| Compound | Case | Functional | Remark | ΔE_f at E_F = E_F(electrode), w.r.t. Si and hcp-Hf [eV] |
|---|---|---|---|---|
| Si on Hf's site in a stack of amorphous HfO2 between TiN(001) electrodes | 3.1 Å from the electrode's outer plane at interface 1, in the amorphous HfO2, at a site bonded to 1 N + 5 O, 8.6×10¹³ per cm² | GGA-PBEsol | one site in one model; the defect moves or rebonds away from this site; includes a wider rearrangement of the stack; not checked against measurements | 2.87 |